Computed values

1. intermetallic Mn₃Ni₄Sn [R3̄m]: DFT-r2SCAN nearest-neighbour bond length d(Mn–Ni) 2.46 Å, nearest-neighbour bond length d(Ni–Sn) 2.62 Å